First-principles data

We ran r²SCAN + a Boltzmann size-effect model on MoPt2-type Pt₂W ((111) single crystal, transport along [11̄0], fully diffuse surface scattering (p = 0)) (remark: not checked against measurements; its bulk resistivity comes from a calculation that missed its lab check) and found that its electrical resistivity at T = 295 K for a square cross-section interconnect line with 5 nm width is 35.3 micro-ohm cm, its electrical resistivity at T = 295 K for a square cross-section interconnect line with 10 nm width is 25.9 micro-ohm cm and its electrical resistivity at T = 295 K for a square cross-section interconnect line with 20 nm width is 21.2 micro-ohm cm. When MoB [I41/amd] (averaged over orientations, single crystal with fully diffuse surfaces) is calculated with RPBE + a Boltzmann size-effect model (remark: not checked against measurements; its bulk resistivity comes from a calculation that missed its lab check), the electrical resistivity at T = 295 K for a square cross-section interconnect line with 5 nm width is 36.1 micro-ohm cm, the electrical resistivity at T = 295 K for a square cross-section interconnect line with 10 nm width is 25.2 micro-ohm cm, the electrical resistivity at T = 295 K for a square cross-section interconnect line with 20 nm width is 19.7 micro-ohm cm and the electrical resistivity at T = 295 K for a square cross-section interconnect line with 50 nm width is 16.6 micro-ohm cm.